Calculated properties

Within r2SCAN+rVV10, hexafluoroacetylacetone (enol) adsorbed on Ru(0001), with a quarter layer of O in hcp hollows (2×2) (undissociated, 0.99 molecules/nm²) is found to have a total Bader charge summed over the adsorbate atoms, net of nuclear charge of -0.68 e and a ΔΦ_ads of 0.11 eV.
Within HSE06 on r2SCAN geometries, a Zn atom (bonded to 3 O and 1 H; to 3 O without the defect; 1.73 Å from the defect) at interstitial H (charge -1; as H on metal; nearest metals Ga at 1.7 Å, Zn at 1.7 Å, Zn at 3.4 Å, In at 3.6 Å and Zn at 3.6 Å) in low-density a-InGaZnO4 (ρ = 4.75 g/cm³) (remark: such values missed their lab check; a learned potential made the glass; usually not the lowest form at this charge) is found to have a ⁶⁷Zn C_Q of -30.9 MHz.
Within optB88-vdW//rev-vdW-DF2, the CH3CO adsorbate on Co(0001) (remark: the same calculation in rev-vdW-DF2 missed its lab check) is found to have a formation energy referenced to gas-phase CH4, H2O and H2 of 1.70 eV.
Within r2SCAN on r2SCAN+rVV10 geometries, an I atom (bonded to 3 Cu of the surface) of reacted HI (split into I (on Cu) and H (on Cu)) on pristine copper (111) substrate (adsorbed at a surface density of 1.14 × 10¹⁴ per cm²) (remark: other products may be lower) is found to have a ground-state Bader charge of I of -0.30 e, a Bader charge on core-ionised I, counting the hole's positive charge of 0.05 e and a Bader electrons gained by the adsorbate upon core-hole creation (overestimates the charge transfer) of 0.65.